Pd₄SnSb in C2/m, monoclinic by r2SCAN → reflectivity (450 nm) 49 %, reflectivity (550 nm) 53 %, reflectivity (633 nm) 58 %, reflectivity (650 nm) 58 %
LaEuRu₄Si₄ in P4/mmm, tetragonal by r2SCAN → interband contribution to ε_2 at 0.5 eV 45, interband contribution to ε_2 at 0.75 eV 23, interband contribution to ε_2 at 1 eV 28, interband contribution to ε_2 at 1.25 eV 15, interband contribution to ε_2 at 1.5 eV 12, interband contribution to ε_2 at 2 eV 16
ZnP2O6 in Cc by r2SCAN → elastic constant C44 9.6 GPa, elastic constant C55 28.0 GPa, elastic constant C66 13.2 GPa, elastic constant C15 -4.4 GPa, elastic constant C25 2.4 GPa, elastic constant C35 -4.4 GPa
Ag₂Po in P2₁/c, monoclinic by r2SCAN → V/N 24.4 Å3/atom
Ti₅Mn₄Pt in P4/mmm, tetragonal by r2SCAN → minimum titanium–manganese bond distance d_min 2.53 Å, minimum titanium–platinum bond distance d_min 2.72 Å
(VO)2F4·3H2O in C2/c by r²SCAN+U+rVV10 → elastic constant C44 26.6 GPa, elastic constant C55 21.2 GPa, elastic constant C66 21.7 GPa, elastic constant C15 -0.1 GPa, elastic constant C25 -0.1 GPa, elastic constant C35 6.5 GPa
Sr2OSe in P21/c by r²SCAN+rVV10 → electron effective mass 0.38 m_e
ScZr₃Sn₂C₂ in P3m1, trigonal by r2SCAN → DOS at the Fermi level 0.36 per eV per atom
CeZn₃ in Pnma, orthorhombic by r2SCAN → number of electrons in occupied 5d states per Ce atom 3.1, occupied Ce 5d band centre relative to E_F -1.99 eV, number of electrons in occupied 4f states per Ce atom 1.2, occupied Ce 4f band centre relative to E_F -0.31 eV, number of electrons in occupied 3d states per Zn atom 9.9, occupied Zn 3d band centre relative to E_F -7.26 eV
Sr₃Ca₂Al₉ in R-3m, rhombohedral by r2SCAN → mean Bader atomic volume of strontium 20.2 Å³, mean Bader atomic volume of calcium 15.7 Å³, mean Bader atomic volume of aluminum 27.2 Å³
U3Co4Ge7 in I4/mmm by r2SCAN → magnetization M 0.11 μ_B/atom
LaRhAl in Pnma, orthorhombic by r2SCAN → modulus of rigidity (G) 24.1 GPa, Young's modulus E 66.5 GPa, negative ratio of transverse to axial strain 0.38, ρ_calc 7.08 g/cc, inverse volume compressibility 89.4 GPa, elastic anisotropy (universal index) 0.86
Nb₆GeSb in Pm-3, cubic by r2SCAN → bulk elastic modulus 182 GPa
Na₃IrH₆ in Pnma, orthorhombic by r2SCAN → atomization energy per atom with SOC 2.83 eV per atom
CsUTe₂ in P6₃/mmc, hexagonal by r²SCAN+rVV10 → electron effective mass for density of states calculations 1.3 m_e, effective density of states at the conduction band edge at 300 K 3.8e+19 cm^-3, E(next same-spin CB) − E(lowest CB) 0.15 eV, effective mass of holes 2.2 m_e, hole density-of-states effective mass 5.3 m_e, effective density of states at the valence band edge at 300 K 3.1e+20 cm^-3
CaZrIr₄Si₄ in P4/mmm, tetragonal by r2SCAN → average net Bader charge per Ca atom 1.41 e, average net Bader charge per Zr atom 1.76 e, average net Bader charge per Ir atom -1.65 e, average net Bader charge per Si atom 0.86 e
Li₂HgPuCl₈ in P2/m, monoclinic by r²SCAN+rVV10 shifted to the HSE06 gap → calculated absorption onset relative to the band gap 0.07 eV, optical absorption edge at 10 μm⁻¹ (direct transitions only) 3.58 eV, optical absorption coefficient for vertical transitions at a wavelength of 589 nm 0.00 per μm, ideal solar cell efficiency η (thickness L = 0.5 μm, direct absorption) 13.7 %
Nb4Ru5Pt in C2/m by r2SCAN → elastic constant C46 -19.8 GPa
IrGa in P213 by r2SCAN → reflectivity (450 nm) 43 %, reflectivity (550 nm) 48 %, reflectivity (633 nm) 51 %, reflectivity (650 nm) 52 %
ordered Hf₀.₅Zr₀.₅O₂ in I4₁md, tetragonal by r2SCAN → effective mass of electrons in the (001) plane 0.80 m_e, electron effective mass m_e* along the c direction 2.1 m_e
LaPdAu₄ in P-6m2, hexagonal by r2SCAN → reflectivity (450 nm) 49 %, reflectivity (550 nm) 51 %, reflectivity (633 nm) 53 %, reflectivity (650 nm) 53 %
Sc₈CoGa₃ in P6₃mc, hexagonal by r2SCAN → reflectivity (450 nm) 51 %, reflectivity (550 nm) 52 %, reflectivity (633 nm) 52 %, reflectivity (650 nm) 52 %
In₂Te₂Se in Cc, monoclinic by r²SCAN+rVV10 shifted to the HSE06 gap → calculated absorption onset relative to the band gap 0.09 eV, optical absorption edge at 10 μm⁻¹ (direct transitions only) 2.50 eV, optical absorption coefficient for vertical transitions at a wavelength of 589 nm 3.7 per μm, ideal solar cell efficiency η (thickness L = 0.5 μm, direct absorption) 25.7 %
CaSnTeO₆ in P312, trigonal by r2SCAN → bulk/shear modulus ratio 1.95, longitudinal wave velocity 5.86 km s⁻¹, v_t 3.23 km s⁻¹, mean sound speed 3.60 km s⁻¹, T_D 451 K, theoretical minimum κ_L 1.2 W/mK
ordered Rb₀.₅K₀.₅YbP in P4mm, tetragonal by HSE06 → calculated minimum direct band gap 1.59 eV, calculated band gap with SOC 1.05 eV, calculated minimum direct band gap with spin-orbit coupling 1.09 eV
CaGeSi in R-3m by r2SCAN → nearest-neighbour spacing d(Si–Si) 2.41 Å, nearest-neighbour spacing d(Ge–Ge) 2.52 Å, minimum calcium–silicon bond distance d_min 3.02 Å
YRhGa₂ in Cmcm, orthorhombic by r2SCAN → Ga NQCC (absolute value) 23.9 MHz, highest-frequency Ga NQR line 11.9 MHz
La2AgAu3Zn4 in P-4m2 by r2SCAN → La 5d contribution to N(E_F) in states per eV per La atom 1.38, La 4f contribution to N(E_F) in states per eV per La atom 0.17, Ag 4d contribution to N(E_F) in states per eV per Ag atom 0.051, Au 5d contribution to N(E_F) in states per eV per Au atom 0.074, Zn 3d contribution to N(E_F) in states per eV per Zn atom 0.009
CaV₂O₂F₈ in C2/m, monoclinic by r²SCAN+rVV10 → average net Bader charge per Ca atom 1.74 e, average net Bader charge per V atom 2.44 e, average net Bader charge per O atom -0.61 e, average net Bader charge per F atom -0.67 e
CrV₂Se₂S₄ in Pc, monoclinic by HSE06 → calculated band gap 0.15 eV
Bi2Sn3Te6 in R-3m by r²SCAN+rVV10 → ΔE(VB1–VB2) 0.30 eV
Cr₃TaS₈ in R-3m, rhombohedral by r2SCAN → bulk elastic modulus 51 GPa